orthorhombic GeSi4C [Imm2, #44] was studied in r²SCAN, where its density of states within about 0.2 eV of the Fermi level equals 0.015 states/eV per atom.

trigonal Sn5Ge4Si3 [P3m1, #156] was studied in PET-OMat-S (machine-learned potential), where its bulk modulus equals 48 GPa.

Within GGA-PBEsol, monoclinic PrVOSe2 [C2/m, #12] (-1.5% equibiaxial strain in (001)) is found to have a volume of 17.4 Å³ per atom.

Within optPBE-vdW, triclinic SrAg2SnS3Se [P1, #1] is found to have a volume of 25.6 Å³ per atom.

LaMnPtGe2 [I-4m2] (-3% biaxial strain in the (001) plane) was studied in DFT-LDA, where its density of states within about 0.4 eV of the Fermi level equals 0.815 states/eV per atom, its largest spin moment on one atom equals 1.538 μB, its energy relative to the unstrained cell equals 17.15 meV/atom and its mean in-plane stress, positive in tension equals -5.465 GPa.

chalcopyrite MgSiAs2 [I-42d] (-4.5% biaxial strain in the (100) plane) was studied in GGA-PBEsol, where its onset of strong absorption (10 per μm) equals 2.082 eV, its reflectance at 589 nm equals 39.19 %, its refractive index at 589 nm equals 4.284, its extinction coefficient at 589 nm equals 0.509, its refractive index at 193 nm equals 1.330 and its extinction coefficient at 193 nm equals 2.484.

monoclinic FeV2TeSe5 [Cm, #8] was studied in rVV10, where its volume equals 21.6 Å³ per atom.

Pt2PdFe3 [P3m1] was studied in SevenNet-l3i5 (machine-learned potential), where its elastic constant C44 equals 20.94 GPa, its Poisson's ratio (Hill average) equals 0.346, its longitudinal speed of sound in a polycrystal equals 3.706 km/s, its transverse speed of sound in a polycrystal equals 1.798 km/s and its elastic Debye temperature equals 251.9 K.

orthorhombic ordered Hg0.2Zn0.8S0.6Se0.4 [Imm2, #44] was studied in HSE, where its formation energy equals -0.76 eV per atom.

Within PBEsol+D3(BJ), cubic tetrachlorosilane (SiCl4) [I-43m, #217] (P = 1.5 GPa) is found to have a hole mass (harmonic mean over directions) of 1.719 m_e.

orthorhombic Sc2AgZn [Pmma, #51] (+1.5% equibiaxial strain in (001)) was studied in MACE-MPA-0 (machine-learned potential), where its volume equals 20.0 Å³ per atom.

tetragonal BaLaFe2O6 [P4/mmm, #123] was studied in PET-OMat-S (machine-learned potential), where its elastic constant C44 equals 94.02 GPa, its Poisson's ratio (Hill average) equals 0.264, its longitudinal speed of sound in a polycrystal equals 6.249 km/s, its transverse speed of sound in a polycrystal equals 3.541 km/s and its elastic Debye temperature equals 504.2 K.

Within BLYP, hexagonal Cu6In2BiSb [P-6m2, #187] (remark: doubtful: the k-mesh, or the interpolation on it, may be too coarse) is found to have a density of states within about 0.2 eV of the Fermi level of 0.420 states/eV per atom.

Cs2SnH5F [I4mm] was studied in GGA-PBEsol, where its volume equals 19.1 Å³ per atom.

Within MS-B86bl, MgSc5Ni3Au3 [Imm2] (remark: doubtful: it includes the strain energy of another functional's geometry) is found to have a formation energy of -0.63 eV per atom.

Within HSE12s, GdScCu4 [Pmma] is found to have a magnetic moment of 1.25 μB per atom.

monoclinic MnIrZn4 [C2/m, #12] (+1.5% axial strain along [100] at fixed cross-section) was studied in GGA-PBEsol, where its density of states within about 0.4 eV of the Fermi level equals 0.358 states/eV per atom, its largest spin moment on one atom equals 3.543 μB, its energy relative to the unstrained cell equals 2.214 meV/atom and its uniaxial stress, positive in tension equals 3.490 GPa.

Zn4Hg3Se3Te4 [R3m] (+2% biaxial strain in the (0001) plane) was studied in HSE, where its calculated smallest direct gap equals 0.329 eV.

Within HSE, monoclinic ordered Mg0.75Zn0.25Se0.25S0.5Te0.25 [C2, #5] is found to have an energy relative to the Pmm2 order with 57% unlike pairs of -2.708 meV/atom.

tetragonal ordered Mg0.2Cd0.8S0.2Te0.8 [I-4m2, #119] was studied in GGA-PBEsol (remark: without LO-TO splitting), where its highest zone-center phonon equals 278 cm⁻¹.

Within HSE, monoclinic Co6NiPd [Pm, #6] (Pm chemical order, 67% hetero-pairs) (remark: doubtful: the cells may be in different spin or electronic states, so their differences needn't come from the stated change) is found to have a density of states within about 0.4 eV of the Fermi level of 0.306 states/eV per atom, a spin polarisation near the Fermi level of -25.46 % and a largest spin moment on one atom of 2.089 μB.

Within PET-OMat-S (machine-learned potential), tetragonal Ti5Te4 [I4/m, #87] (+0.8% equibiaxial strain in (100)) is found to have an energy relative to the unstrained cell of 0.658 meV/atom and a mean in-plane stress, positive in tension of 0.644 GPa.

orthorhombic W3ZrS6Te2 [Imm2, #44] was studied in r2SCAN+rVV10, where its density of states within about 0.4 eV of the Fermi level equals 0.372 states/eV per atom.

tetragonal ordered Cd0.5Hg0.5O [P4/nmm, #129] was studied in DFT-LDA, where its density of states within about 0.2 eV of the Fermi level equals 0.131 states/eV per atom.